o-phase Hf₀.₅Zr₀.₅O₂(100) on an amorphous Al₂O₃ layer, Zr atom (bonded to 6 O at 2.01 to 2.16 Å; 1.6 Å into the orthorhombic Hf0.5Zr0.5O2 from the interface) in a stack by r²SCAN ΔSCF on HSE06 geometries (remark: atoms' shifts narrowly missed their lab check; one small model of the interface; the alloy is an ordered stand-in) → core-level Zr 3d binding-energy shift (relative to the mean line inside the orthorhombic Hf0.5Zr0.5O2) -0.19 eV
CH₂CHOH(ads) on Co(0001) by optB88-vdW//rev-vdW-DF2 (remark: the same calculation in rev-vdW-DF2 missed its lab check) → adsorption energy (negative if bound) -1.01 eV, formation energy (against CH4(g), H2O(g) and H2(g)) 1.90 eV